ordered Mg0.5Zn0.5Se0.5Te0.5 (space group R3m)
functional: PBEsol
elastic stiffness coefficient c13: 30.44 GPa
elastic stiffness coefficient c33: 79.16 GPa
elastic stiffness coefficient c44: 14.50 GPa
Poisson's ratio νH in the Hill approximation: 0.333
longitudinal sound speed in the polycrystalline material: 4.018 km s⁻¹
polycrystalline transverse sound velocity: 2.011 km s⁻¹

TiNbRu2 (space group Pmma)
functional: r2SCAN
remark: doubtful: it includes the strain energy of another functional's geometry
heat of formation: -0.55 eV/atom

ordered Sn0.75Si0.25O2 (space group P2), +3% uniaxial strain along [100], other dimensions held
functional: PBE
remark: doubtful
hole effective mass (harmonic mean over directions): 2.226 m₀

WTi3Se2Te6 (space group P3m1)
functional: revPBE
remark: doubtful: it includes the strain energy of another functional's geometry
heat of formation: -0.50 eV/atom

hexagonal close-packed Os, +1% uniaxial strain along [11-20]
functional: PET-OMat-S (machine-learned potential)
ΔE vs. the undeformed cell: 2.514 meV per atom
uniaxial stress (tension positive): 5.449 GPa

LiNbNCl (space group P-6m2), at 9 GPa
functional: PBEsol
theoretical electronic band gap: 0.00 eV

HfTaSe4 (space group C2/m), -3% biaxial strain in the (001) plane
functional: PBE+D3(BJ)
longest Hf bond length in the first coordination shell: 2.649 angstrom
lattice strain Δd/d0 of the (001) planes: 1.762 %

Al4P3Sb (space group Amm2)
functional: PBE
G_VRH: 40.80 GPa
aggregate Young's modulus Y (VRH): 102.7 GPa
Poisson's ratio νH in the Hill approximation: 0.259
empirical Vickers hardness estimate: 6.160 GPa
longitudinal sound speed in the polycrystalline material: 6.557 km s⁻¹

AgNiF4 (space group Cmmm)
functional: PBE+U
magnetization M: 0.17 μB/atom

rutile HfO2 (space group P42/mnm)
functional: PBEsol
remark: doubtful: it includes the strain energy of another functional's geometry
total energy relative to the CaF₂-type structure: 1.37 meV per atom

Sn3PtS8 (space group C2/m)
functional: PBE+D3(BJ)
lattice constant a: 23.22 angstrom
unit-cell edge length b: 3.642 angstrom
cell length c: 6.299 angstrom
volumetric mass density: 5.229 g/cm³
mean distance to the closest neighbouring atom: 2.502 angstrom
β (conventional cell): 105.6 degrees

ordered Mg0.5Zn0.5Cl2 (space group C2/m), +1.6% biaxial strain in the (100) plane, other dimensions held
functional: PBEsol+D3
ΔE vs. the undeformed cell: 3.568 meV per atom
half-trace of the in-plane stress tensor (compression negative): 1.613 GPa